Simulation summary

Crystal; System; Functional; Remark; Result
LiF(100); ligand transfer F* + SnCl4 → Cl* + SnFCl3, which hands Cl to a top Li atom (originally bonded to 5 F), 1.18 nm² cell; r²SCAN+rVV10; not checked against measurements; "E_ads before reaction (negative = bound) -0.57 eV; reaction energy from the separated reactants to the separated products 0.62 eV"
α-cristobalite SiO2(101) with 4.9 single silanols per nm²; reaction O-H* + SiMe2(OMe)2 → O-SiMe2(OMe)* + MeOH (first ligand exchange), 1.63 nm² cell; HSE06-D3(BJ)//r²SCAN+rVV10; not checked against measurements; "adsorption energy E_ads of the reactant (negative = exothermic) -1.00 eV; reaction energy from separated reactants to separated products -0.60 eV; overall reaction energy at the most favourable site found (isolated reactants → isolated products) -0.75 eV; ΔE (separated reactants → adsorbed products, before desorption) -1.24 eV; energy of desorption of the volatile reaction product 0.64 eV"
hydroxylated α-Al2O3(0001) slab carrying 5.1 terminal OH and 5.1 bridging OH groups per square nanometre; reaction O-H* + ZnEt2 → O-ZnEt* + C2H6 (first ligand exchange), simulation box cross-sectional area: 1.37 nm2; HSE06-D3(BJ)//r²SCAN+rVV10; not checked against measurements; "adsorption energy E_ads of the reactant (negative = exothermic) -0.75 eV; reaction energy from separated reactants to separated products -1.86 eV; overall reaction energy at the most favourable site found (isolated reactants → isolated products) -2.04 eV; ΔE (separated reactants → adsorbed products, before desorption) -2.20 eV; energy of desorption of the volatile reaction product 0.34 eV"
F-covered amorphous HfO2 (6.7 F atoms/nm²); etch step *HfF4 + HF(g) → *HfF4-F + H (on 1 O), where F is shared with Hf (HF splitting its H-F bond), 1.19 nm² cell, Hf site starting with 1.96, 2.03 and 2.03 Å bonds to O and 2.16, 2.18, 2.25 and 2.43 Å bonds to F; RPBE//r²SCAN+rVV10; "not checked against measurements; one patch of a glass that a learned potential made; one site of one small amorphous model; the surface is metastable, as it has a lower form"; E_ads before reaction (negative = bound) -0.64 eV
H-terminated Si0.5Ge0.5(100)-(2×1) surface with one H per dimer atom; etch step H2O2(g) → H2O (near the surface, with no covalent bond to it) + O (on its neighbour Si and a further Si), with the surface's Si-Si parted (the first reaction of H2O2 near the Ge-Si back bond of (*Si)2(*SiH)GeH), near the site: one Si atom starts bonded to Si at 2.35, Ge at 2.38, Ge at 2.40, Ge at 2.41 Å, 1.22 nm² cell; r²SCAN+rVV10; "not checked against measurements; one random arrangement of the alloy"; "E_ads before reaction (negative = bound) -0.30 eV; reaction energy with the separated reactants as the zero of energy -5.09 eV"
bare Nb(110); reaction ZnEt2 → ZnEt* + Et* (dissociative adsorption), 1.23 nm² cell; r²SCAN+rVV10; not checked against measurements; "E_ads before reaction (negative = bound) -1.81 eV; reaction energy with the separated reactants as the zero of energy, to the product -2.85 eV; reaction energy at the most stable site found, from separated reactants to product -2.90 eV"
bromine-terminated silicon (111) with one Si-Br bond per top-layer atom; etch step (*Si)3SiBr + NH3(g) → (*Si)3Si(NH2) + HBr(g) (NH3 replacing Br), simulation box with 1.15 nm² in-plane area; r²SCAN+rVV10; not checked against measurements; "adsorption energy E_ads before reaction (negative = exothermic) -0.15 eV; reaction energy from separated reactants to separated products 0.38 eV; energy of the adsorbed products relative to the separated reactants 0.07 eV; E_des of the gaseous product 0.31 eV"
bare InAs film surface, (110) orientation; reaction NH3 → NH2* + H* (dissociative adsorption), slab model with a 1.57 nm² lateral cell; RPBE//r²SCAN+rVV10; not checked against measurements; "E_ads before reaction (negative = bound) -0.61 eV; reaction energy with the separated reactants as the zero of energy, to the product 1.02 eV; reaction energy at the most stable site found, from separated reactants to product 0.63 eV"
β-Si3N4(10-10) with 4.5 NH2 and 4.5 NH per nm²; etch step (*N)3Si(NH2) + HF(g) → (*N)2SiF(NH2) + *NH (HF breaking the Si-N back bond), 1.32 nm² cell; HSE06-D3(BJ)//r²SCAN+rVV10 with a ωB97M-V cluster correction; not checked against measurements; "adsorption energy E_ads before reaction (negative = exothermic) -0.85 eV; product energy minus the sum of the isolated reactant energies -0.45 eV"
H-terminated 4H-SiC(11-20); "reaction NH3(g) + H* → NH2* + H2(g) (exchange with a surface group; the two bonds swap partners) at a surface Si atom, simulation box cross-sectional area: 1.07 nm2"; HSE06-D3(BJ)//r²SCAN+rVV10; not checked against measurements; "adsorption energy E_ads of the reactant (negative = exothermic) -0.19 eV; reaction energy from separated reactants to separated products -0.34 eV; ΔE (separated reactants → adsorbed products, before desorption) -0.40 eV; energy of desorption of the volatile reaction product 0.06 eV"
otherwise clean 2×2 reconstruction of the GaAs(111)A face; "reaction PH3(g) + Cl* → PH2* + HCl(g) (exchange with a surface group; the molecule's H atom bonds to the surface group's Cl atom, and the rest of the molecule stays on the surface) at a surface Ga atom, adjacent As-H group, surface supercell of 1.66 nm²"; ωB97M-V//r²SCAN+rVV10; not checked against measurements; "E_ads before reaction (negative = bound) -0.66 eV; reaction energy from separated reactants to separated products 1.28 eV; reaction energy ΔE, separated reactants → adsorbed products (before desorption) 0.87 eV; desorption energy of the volatile product 0.41 eV"
clean (110) facet of rutile-structured SnO2; ligand transfer O* + PF5 → O-PF4* + F*, which hands F to a top Sn atom (originally bonded to 5 O), periodic surface cell, 1.29 nm² in area; ωB97M-V//r²SCAN+rVV10; "not checked against measurements; sensitive to the slab's thickness"; "E_ads before reaction (negative = bound) -1.88 eV; reaction energy with the separated reactants as the zero of energy -1.90 eV"
clean InN(0001)-(2×2) surface with In adatoms; "reaction NH2N(CH3)2(g) → NH2* + N(CH3)2* (dissociative adsorption; NH2 goes to the In rest atom and N(CH3)2 to the In adatom) at an adatom and the nearest rest atom (bare In and bare In), slab model with a 1.30 nm² lateral cell"; rev-vdW-DF2//r²SCAN+rVV10; "not checked against measurements; its electronic state is in doubt; the surface has already gained unpaired spins"; E_ads before reaction (negative = bound) -1.34 eV
H/Ge(001)-(2×1), H-covered everywhere but the reaction site; reaction Si2Cl6(g) → Si2Cl5* + Cl* (dissociative adsorption) at the two atoms of one dimer (bare Ge and bare Ge), slab model with a 2.56 nm² lateral cell; rev-vdW-DF2//r²SCAN+rVV10; not checked against measurements; "E_ads before reaction (negative = bound) -0.48 eV; reaction energy with the separated reactants as the zero of energy, to the product -1.59 eV"
InF3(01-12); "ligand transfer F* + SiCl4 → Cl* + SiFCl3, which hands Cl to a top In atom (originally bonded to 6 F; already with 1 Cl in place of as many F), 1.17 nm² cell"; RPBE//r²SCAN+rVV10; not checked against measurements; "E_ads before reaction (negative = bound) 0.40 eV; reaction energy with the surface in its lowest-energy configuration found, separated reactants to separated products -0.28 eV"
CdF2(111); ligand transfer F* + BCl3 → Cl* + BFCl2, which hands Cl to a top Cd atom (originally bonded to 7 F), 1.50 nm² cell; HSE06-D3(BJ)//r²SCAN+rVV10; not checked against measurements; "E_ads before reaction (negative = bound) -1.58 eV; reaction energy from the separated reactants to the separated products -1.45 eV; reaction energy before product desorption, relative to the separated reactants -1.73 eV; energy to desorb the gaseous product 0.28 eV"
(0001)-oriented LaF3 surface; "ligand transfer F* + AlCl(CH3)2 → Cl* + AlF(CH3)2, which hands Cl to a top La atom (originally bonded to 9 F; already with 1 Cl in place of as many F), periodic surface cell, 1.33 nm² in area"; r²SCAN+rVV10; not checked against measurements; E_ads before reaction (negative = bound) -1.85 eV
β-ZrF4(100); ligand transfer F* + Zn(C2H5)2 → C2H5* + ZnF(C2H5), which hands C2H5 to a top Zr atom (originally bonded to 6 F), 1.54 nm² cell; RPBE//r²SCAN+rVV10; not checked against measurements; "E_ads before reaction (negative = bound) 1.08 eV; reaction energy from the separated reactants to the separated products 1.30 eV"
6-coordinate surface site on α-AlF3(01-12); "ligand transfer F* + TiCl4 → Cl* + TiFCl3, which hands Cl to a top Al atom (originally bonded to 6 F; already with 2 Cl in place of as many F), periodic surface cell, 1.92 nm² in area"; r²SCAN+rVV10; not checked against measurements; E_ads before reaction (negative = bound) -1.61 eV
otherwise clean AlN(10-10); "reaction N2H4(g) + H* → N2H3* + H2(g) (exchange with a surface group; the molecule's H atom bonds to the surface group's H atom, and the rest of the molecule stays on the surface) at a surface Al atom, 1.23 nm² cell"; HSE06-D3(BJ)//r²SCAN+rVV10; not checked against measurements; "adsorption energy E_ads of the reactant (negative = exothermic) -2.77 eV; reaction energy from separated reactants to separated products -0.85 eV; ΔE (separated reactants → adsorbed products, before desorption) -1.16 eV; energy of desorption of the volatile reaction product 0.32 eV"
unpassivated clean GaN(10-10) surface; "reaction SiH2Cl2(g) → SiH2Cl* + Cl* (dissociative adsorption; SiH2Cl goes to the Ga atom and Cl to the N atom) at two top atoms that face each other across a trough (bare Ga and bare N), slab model with a 1.32 nm² lateral cell"; r²SCAN+rVV10; not checked against measurements; "E_ads before reaction (negative = bound) -0.75 eV; reaction energy with the separated reactants as the zero of energy, to the product 1.06 eV"
zinc-blende-structure ZnS(110), clean; "etch step *ZnF + HF(g) → *ZnF-F + H (on 1 S) (HF splitting its H-F bond; once the site has reacted with 1 HF), periodic surface cell, 1.22 nm² in area"; rev-vdW-DF2//r²SCAN+rVV10; not checked against measurements; "E_ads before reaction (negative = bound) -1.13 eV; reaction energy with the separated reactants as the zero of energy -0.21 eV"
amorphous Si2N2O with 1.7 NH2, 3.4 OH and 3.4 NH per nm²; etch step (*NH)2(*O)SiF + HF(g) → (*NH)2SiF2 + *OH (HF breaking the Si-O back bond), at the Si that starts bonded to F at 1.59, O at 1.64, N at 1.69 and N at 1.71 Å, whose 1.64 Å bond breaks, 1.18 nm² cell; r²SCAN+rVV10; "not checked against measurements; one patch of a glass that a learned potential made; one site of one small amorphous model; the surface is metastable, as it has a lower form"; adsorption energy E_ads before reaction (negative = exothermic) -0.99 eV
NiCl2(10-14); ligand transfer Cl* + SiI(CH3)3 → I* + SiCl(CH3)3, which hands I to a top Ni atom (originally bonded to 5 Cl), 1.44 nm² cell; r²SCAN+rVV10; not checked against measurements; "E_ads before reaction (negative = bound) -0.77 eV; reaction energy from the separated reactants to the separated products -0.30 eV; reaction energy before product desorption, relative to the separated reactants -0.17 eV"
(110)-oriented NiF2 surface; ligand transfer F* + AlCl(CH3)2 → Cl* + AlF(CH3)2, which hands Cl to a top Ni atom (originally bonded to 5 F), periodic surface cell, 1.20 nm² in area; rev-vdW-DF2//r²SCAN+rVV10; not checked against measurements; E_ads before reaction (negative = bound) -1.99 eV